Computed values

When an O atom (in C5HF6O2; bonded to C, and to In of the surface; accepting an H bond from O; one of 2 alike) of reacted hexafluoroacetylacetone (enol) (split into C5HF6O2 (on In) and H (on O)) on (111) facet of In2O3 in the bixbyite structure, hydroxylated to 3.4 bridging OH per nm² (coverage 0.56 per nm²) is calculated with r2SCAN ΔSCF on r2SCAN+rVV10 geometries (remark: not checked against measurements; other products may be lower), the core-level O 1s binding-energy shift (relative to O bonded to C in gaseous Hhfac) is -2.49 eV, the initial-state part of the O 1s shift (relative to O bonded to C in gaseous Hhfac) is -1.11 eV and the final-state (screening) part of the O 1s shift (relative to O bonded to C in gaseous Hhfac) is -1.38 eV.
When an O atom (bonded to 2 Si at 1.63 to 1.64 Å with an angle of 132°; 2.5 Å from the defect's centre; 2.8 Å into the amorphous SiO2 from the interface) at an O vacancy (charge 0; 2.7 Å into the amorphous SiO2 from the interface) in a stack of Si0.5Ge0.5(001)/SiO2 heterostructure with the Si0.5Ge0.5 epitaxially strained to Si is calculated with r2SCAN ΔSCF on HSE06 geometries (remark: atoms' shifts narrowly missed their lab check; one small model of the interface; the alloy is an ordered stand-in), the core-level O 1s binding-energy shift (relative to the mean line inside the amorphous SiO2 without the defect) is -0.49 eV.
We ran LAK ΔSCF on r2SCAN geometries on an O atom (neighbours Ga at 1.83 Å (which has 4 O), Ga at 1.90 Å (4 O), Zn at 2.00 Å (4 O); 2.4 Å from the defect) at an O vacancy (charge +2; the missing O was bonded to 2 Ga and 1 Zn; nearest metals Ga at 2.3 Å, Zn at 2.4 Å, Ga at 2.6 Å, Ga at 3.5 Å and Ga at 3.6 Å) in amorphous In-Ga-Zn oxide (In:Ga:Zn = 1:4:1) (remark: not checked against measurements; a learned potential made the glass; without the cell's charged background, about 0.2 eV higher per unit of positive charge) and found that its core-level O 1s binding-energy shift (relative to its element's mean in the defect-free film) is 0.66 eV.
When an O atom (neighbours Ga at 1.94 Å (which has 5 O), In at 2.14 Å (6 O), Zn at 2.14 Å (4 O), In at 2.17 Å (6 O); 4.0 Å from the defect) at an O vacancy holding one H (charge +1; as H on metal; the missing O was bonded to 2 Ga and 1 Zn; nearest metals Ga at 1.7 Å, Ga at 1.7 Å, Zn at 2.6 Å, Ga at 3.5 Å and Zn at 3.5 Å) in amorphous InGaZnO_x (In/Ga/Zn molar ratio 2/3/1) is calculated with r2SCAN ΔSCF (remark: not checked against measurements; a learned potential made the glass; includes a lasting rearrangement of the glass; without the cell's charged background, about 0.2 eV higher per unit of positive charge), the core-level O 1s binding-energy shift (relative to its element's mean in the defect-free film) is -0.06 eV.
We ran HSE06 ΔSCF on r2SCAN geometries on the In–Cu complex (In_Hf–Cu_i) in monoclinic HfO2 (charge +2, atom: O with 1 Cu at 1.82 Å, 2 Hf at 2.15 to 2.22 Å and 1 In at 2.27 Å, 1.8 Å from the defect) (remark: such values missed their lab check) and found that its core-level O 1s binding-energy shift (relative to the same site in the perfect crystal) is 1.24 eV and its core-level O 1s binding-energy shift (relative to the mean over O's sites in the perfect crystal) is 0.98 eV.
We ran r2SCAN ΔSCF on Ge-site Ni (Ni_Ge) in rutile GeO2 (charge 0, atom: O with 1 Ni at 1.87 Å and 2 Ge at 1.87 to 1.91 Å, 1.9 Å from the defect) (remark: such values missed their lab check) and found that its core-level O 1s binding-energy shift (relative to the perfect crystal) is -0.36 eV, its initial-state part of the O 1s shift (relative to the perfect crystal) is 0.18 eV and its final-state (screening) part of the O 1s shift (relative to the perfect crystal) is -0.54 eV.
We ran PBEsol ΔSCF on HSE06 geometries on an O atom (bonded to 2 Si at 1.62 to 1.63 Å with an angle of 129°; 4.1 Å from the defect's centre; 2.1 Å into the amorphous SiO2 from the interface) at an O dangling bond (backed by one Si) with added CH3 (charge 0; 4.8 Å into the amorphous SiO2 from the interface) in a stack of SiO2/Si(001) (remark: atoms' shifts narrowly missed their lab check; one small model of the interface) and found that its core-level O 1s binding-energy shift (relative to the mean line inside the amorphous SiO2 without the defect) is -0.59 eV, its initial-state part of the O 1s shift (relative to the mean line inside the amorphous SiO2 without the defect) is -0.03 eV and its final-state (screening) part of the O 1s shift (relative to the mean line inside the amorphous SiO2 without the defect) is -0.56 eV.
We ran LAK ΔSCF on r2SCAN geometries on the O atom (of those within 4 Å) whose 1s level changes most at interstitial H (charge -1) in amorphous In-Ga-Zn oxide (In:Ga:Zn = 1:1:4) (remark: not checked against measurements; a learned potential made the glass; without the cell's charged background, about 0.2 eV higher per unit of positive charge; some sites include a lasting rearrangement of the glass; most sites probably have a lower form) and found that its core-level O 1s binding-energy shift (relative to its element's mean in the defect-free film, mean over the 5 sites where it's bonded to 1 In and 3 Zn) is -0.53 eV.
We ran PBEsol ΔSCF on HSE06 geometries on an O atom (bonded to 2 Si at 1.65 to 1.66 Å with an angle of 145°; 1.7 Å from the defect's centre; 0.1 Å into the Si from the Si/SiO2 interface at the channel's upper face) at a Si dangling bond (backed by two Si and one O) (charge 0; spin moment 1 μB; 0.6 Å into the Si from the Si/SiO2 interface at the channel's upper face) in a stack of HfO2 on SiO2/Si(001) (remark: atoms' shifts narrowly missed their lab check; one small model of the interface; the mean of any spin-split line; includes this model's interface dipole) and found that its core-level O 1s binding-energy shift (relative to the mean line inside the amorphous SiO2 on the channel's upper face without the defect) is -1.11 eV.
We ran PBEsol ΔSCF on HSE06 geometries on an O atom (bonded to 2 Si at 1.63 to 1.64 Å with an angle of 125°; 2.5 Å from the defect's centre; 1.1 Å into the amorphous SiO2 from the interface) at interstitial H (charge +1; 1.4 Å into the Si0.75Ge0.25 from the interface) in a stack of Si0.75Ge0.25(110)/SiO2 heterostructure with the Si0.75Ge0.25 epitaxially strained to Si (remark: atoms' shifts narrowly missed their lab check; one small model of the interface) and found that its core-level O 1s binding-energy shift (relative to the same atom without the defect) is 0.58 eV, its initial-state part of the O 1s shift (relative to the same atom without the defect) is 0.62 eV and its final-state (screening) part of the O 1s shift (relative to the same atom without the defect) is -0.04 eV.
We ran LAK ΔSCF on r2SCAN geometries on a hydroxyl's O at interstitial H (charge +1) in amorphous In-Zn-O with In:Zn = 2:1 (remark: a learned potential made the glass; without the cell's charged background, about 0.2 eV higher per unit of positive charge; some sites aren't minima in HSE06; some sites include a lasting rearrangement of the glass) and found that its core-level O 1s binding-energy shift (relative to its element's mean in the defect-free film, mean over the 3 sites where it's bonded to 1 In and 1 Zn) is 1.56 eV and its core-level O 1s binding-energy shift (relative to its element's mean in the defect-free film, mean over the 4 sites where it's bonded to 1 In and 2 Zn) is 1.84 eV.
When a surface O atom (bonded to 4 La; 0.8 Å below the adsorbate-free surface's top heavy atom) beside reacted HF (split into F (on La) and H (on O)) on bare hexagonal La2O3(0001) surface (coverage 0.83 per nm²) is calculated with r2SCAN ΔSCF on r2SCAN+rVV10 geometries (remark: its lab check passed, but had no case like this; the substrate's O line converged slowly; other products may be lower; a little less sure, as it converged slowly), the core-level O 1s binding-energy shift (relative to the substrate's own line) is -0.03 eV and the final-state (screening) part of the O 1s shift (relative to the substrate's own line) is 0.18 eV.
We ran HSE06 ΔSCF on an O atom (bonded to 3 Al at 1.79 to 1.82 Å; 4.4 Å from the defect's centre; 0.8 Å into the amorphous Al2O3 from the interface) at an O vacancy (charge 0; 5.1 Å into the amorphous Al2O3 from the interface) in a stack of a-Al2O3/a-InGaZnO4 stack (remark: atoms' shifts narrowly missed their lab check; one small model of the interface) and found that its core-level O 1s binding-energy shift (relative to the mean line inside the amorphous Al2O3 without the defect) is 0.10 eV.
We ran HSE06 ΔSCF on r2SCAN geometries on an O atom (neighbours Ga at 1.90 Å (which has 5 O), Zn at 1.99 Å (5 O), In at 2.10 Å (6 O); 2.47 Å from the defect) at an O vacancy (charge 0; the missing O was bonded to 1 In and 2 Ga; nearest metals Ga at 1.5 Å, Ga at 1.7 Å, In at 2.7 Å, Ga at 3.3 Å and Zn at 3.6 Å) in amorphous InGaZnO_x (In/Ga/Zn molar ratio 3/2/1) (remark: not checked against measurements; a learned potential made the glass) and found that its core-level O 1s binding-energy shift (relative to its element's mean in the defect-free film) is -0.22 eV.
We ran PBEsol ΔSCF on r2SCAN+rVV10 geometries on an O atom (in C11H10Co2O5; bonded to C; O-C 1.16 Å; one of 4 alike) of the adsorbed product of the step CCTBA → CO* + C11H10Co2O5* (CCTBA dissociates at its Co-C bond) on bare Cu(111) (coverage 1.14 per nm²) (remark: not checked against measurements; the product may have lower forms) and found that its core-level O 1s binding-energy shift (relative to O bonded to C in gaseous CCTBA, after adding the adsorbate-free surface's work function) is -2.70 eV.
We ran HSE06 ΔSCF on r2SCAN geometries on an O atom (neighbours Ga at 1.88 Å (which has 4 O), In at 2.09 Å (5 O), In at 2.15 Å (5 O); 2.45 Å from the defect) at an O vacancy holding one H (charge +1; as H on metal; the missing O was bonded to 3 In and 1 Ga; nearest metals Ga at 1.8 Å, In at 2.2 Å, In at 2.3 Å, In at 2.8 Å and Ga at 3.4 Å) in amorphous In-Ga-O with In:Ga = 3:1 (remark: not checked against measurements; a learned potential made the glass; without the cell's charged background, about 0.2 eV higher per unit of positive charge) and found that its core-level O 1s binding-energy shift (relative to its element's mean in the defect-free film) is 0.58 eV.
When an O atom (neighbours Ga at 1.89 Å (which has 5 O), Zn at 1.91 Å (4 O), Ga at 1.92 Å (5 O); 3.2 Å from the defect) at interstitial H (charge -1; as H on metal; nearest metals Ga at 1.6 Å, Zn at 1.8 Å, Ga at 3.0 Å, Ga at 3.1 Å and Ga at 3.2 Å) in amorphous Ga-Zn-O with Ga:Zn = 2:1 is calculated with LAK ΔSCF on r2SCAN geometries (remark: not checked against measurements; a learned potential made the glass; usually not the lowest form at this charge; includes a lasting rearrangement of the glass; without the cell's charged background, about 0.2 eV higher per unit of positive charge), the core-level O 1s binding-energy shift (relative to its element's mean in the defect-free film) is -0.64 eV.
When the P–Si complex (P_Si–Si_Hf) in hafnon (HfSiO4) (charge +1, atom: O with 1 P at 1.51 Å and 1 Hf at 2.10 Å, 1.5 Å from the defect) is calculated with HSE06 ΔSCF on r2SCAN geometries (remark: such values missed their lab check), the core-level O 1s binding-energy shift (relative to the perfect crystal) is 0.64 eV.
We ran HSE06 ΔSCF on r2SCAN+rVV10 geometries on an O atom (in O2; bonded to O, and to Si of the surface) of reacted O2 (turned into CH3O2 (with CH3 from the slab, on Si)) on amorphous SiO2 with surface densities of 2.1 OSi(CH3)3 and 2.1 OH per nm² (coverage 0.69 per nm²) (remark: not checked against measurements; one small patch, and a learned potential made the glass; the surface is metastable, as it has a lower form; other products may be lower) and found that its core-level O 1s binding-energy shift (relative to O bonded to 2 H in gaseous H2O) is -2.20 eV.
When an O atom (bonded to 1 H at 0.99 Å and 2 Al at 1.79 to 1.86 Å; bonded to the added H; 0.4 Å into the amorphous In3GaZn2O8 from the interface) at C on O's site with added H (charge +7; 0.6 Å into the amorphous In3GaZn2O8 from the interface) in a stack of a-Al2O3/a-In3GaZn2O8 stack is calculated with HSE06 ΔSCF (remark: atoms' shifts narrowly missed their lab check; one small model of the interface; includes a wider rearrangement of the stack; an unsure alignment; atoms move off their sites), the core-level O 1s binding-energy shift (relative to the mean line inside the amorphous In3GaZn2O8 without the defect) is 3.07 eV.
We ran LAK ΔSCF on r2SCAN geometries on an O atom (neighbours Ga at 1.80 Å (which has 4 O), Zn at 1.90 Å (4 O), Zn at 1.98 Å (4 O); 3.23 Å from the defect) at an O vacancy holding one H (charge +1; as H on metal; the missing O was bonded to 2 Ga and 1 Zn; nearest metals Ga at 2.1 Å, Zn at 2.3 Å, Ga at 2.4 Å, Ga at 3.0 Å and Zn at 3.2 Å) in amorphous Ga-Zn-O with Ga:Zn = 1:2 (remark: not checked against measurements; a learned potential made the glass; includes a lasting rearrangement of the glass; without the cell's charged background, about 0.2 eV higher per unit of positive charge) and found that its core-level O 1s binding-energy shift (relative to its element's mean in the defect-free film) is -0.63 eV.
We ran LAK ΔSCF on r2SCAN geometries on a hydroxyl's O at interstitial H (charge +1) in a-InGaZnO4 at a low density of 5.53 g/cm³ (remark: a learned potential made the glass; without the cell's charged background, about 0.2 eV higher per unit of positive charge; some sites aren't minima in HSE06; some sites include a lasting rearrangement of the glass) and found that its core-level O 1s binding-energy shift (relative to its element's mean in the defect-free film, mean over 37 sites) is 1.67 eV, its core-level O 1s binding-energy shift (relative to its element's mean in the defect-free film, lowest of 37 sites) is 0.71 eV, its core-level O 1s binding-energy shift (relative to its element's mean in the defect-free film, highest of 37 sites) is 2.68 eV, its core-level O 1s binding-energy shift (relative to its element's mean in the defect-free film, mean over the 7 sites where it's bonded to 1 Ga and 2 Zn) is 2.01 eV and its core-level O 1s binding-energy shift (relative to its element's mean in the defect-free film, mean over the 6 sites where it's bonded to 2 In) is 1.42 eV.
We ran HSE06 ΔSCF on r2SCAN geometries on an O atom (neighbours Zn at 1.89 Å (which has 4 O), Zn at 1.96 Å (4 O), Zn at 2.00 Å (5 O), Zn at 2.18 Å (5 O)) in amorphous In-Zn oxide (In:Zn = 1:5) (defect-free, quenched sample 4) (remark: not checked against measurements; a learned potential made the glass) and found that its core-level O 1s binding-energy shift (relative to its element's mean in the defect-free film) is -0.21 eV.
We ran PBEsol ΔSCF on r2SCAN geometries on the Cd–O complex (Cd_Ga–O_N) in α-GaN (charge 0, atom: O with 3 Ga at 1.95 to 1.97 Å and 1 Cd at 2.28 Å, part of the defect) (remark: such values missed their lab check) and found that its core-level O 1s binding-energy shift (relative to O on N's site at charge +1) is -0.74 eV.